Calculated properties

face-centered cubic magnesium
functional: LAK
DOS within ~0.4 eV of E_F: 0.417 states/eV per atom